Calculated properties

At the r²SCAN level, Ta2HfC3 in I4/mmm shows a bulk modulus of 307 GPa. At the GGA-PBEsol level, Li3NaF4 in Pm-3m shows a bulk modulus of 66 GPa. At the DFT-LDA level, ZnTe in F-43m shows a bulk modulus of 57 GPa. Experimentally, it has a bulk modulus of 51 GPa (zincblende). According to GGA-PBEsol, TiSiC2 in P-4m2 has a bulk modulus of 193 GPa.